Computed values

Ga2AlN3 in P3m1, no. 156, at 6 GPa
functional: PBE
cell volume per atom: 11.0 A^3/atom

ordered Ba0.5Sr0.5TiO3 in Fm-3m, no. 225
functional: PBEsol
a-axis lattice constant: 7.876 Å
density: 5.666 g/cm³
average nearest-neighbor distance: 2.132 Å

low quartz (silicon(IV) oxide)
functional: revPBE+D3(BJ)
remark: doubtful: it includes the strain energy of another functional's geometry
formation energy per atom: -2.74 eV per atom
observed: formation enthalpy = -910.7 kJ/mol (alpha quartz, single crystal, 298.15 K)

Mg2SSe in R3m, at 3 GPa
functional: PBE
calculated E_g (direct): 2.852 eV